| formula | space group | system | theory | remark | total DOS at the Fermi energy [states/eV per atom] |
|---|---|---|---|---|---|
| Si₂CGe(11-20) slab | R3m | 10.1 Å thick | GGA-PBEsol | doubtful: the cells may differ in a second way, such as a distortion that only some of them made, so their differences needn't come from the stated change | 0.300 |
| PtNiSi2 | Pmn21 | (010) surface, 10.8 Å film | GGA-PBE | - | 0.288 |
| TaSi₂(001) slab | I4/mmm | 4.1 Å thick | BLYP | - | 0.726 |
| Co2NiSi6 | I4/mmm | (100) surface, 3.8 Å film | r²SCAN | - | 0.444 |
| BaSnGe₂ | Cmcm | - | revPBE+D3(BJ) | doubtful | 0.339 |
| orthorhombic PtSi | Pnma | (010) surface, 5.4 Å film | GGA-PBEsol | doubtful | 0.358 |
| YAl₂Si₂ | P-3m1 | - | RPBE | - | 0.321 |
| PtCdPb(100) slab | P4/nmm | 9.5 Å thick | GGA-PBE | doubtful: the k-mesh, or the interpolation on it, may be too coarse | 0.469 |
| Mn₃Pt(0001) slab | P6₃/mmc | 7.9 Å thick | LDA | doubtful | 0.513 |
| MnP-type NiSi | Pnma | - | LDA | - | 0.264 |
| alpha-MoSi₂(110) slab | I4/mmm | 9.0 Å thick | r²SCAN | - | 0.292 |
| CdSiS₃ | P3m1 | two-dimensional crystal, 1 layer thick | PBE+D3(BJ) | - | 0.322 |
| GaAl7 | R-3m | (11-20) surface, 4.1 Å film | r²SCAN+D3(BJ)-ATM | - | 0.415 |
| CdIn(010) slab | Cmmm | 4.7 Å thick | revPBE | doubtful | 0.690 |
| TaMoSe4 | Cm | sheet, 2 layers | GGA-PBEsol | - | 0.590 |
| TaMo | Cmmm | (100) surface, 9.7 Å film | GGA-PBE | - | 1.257 |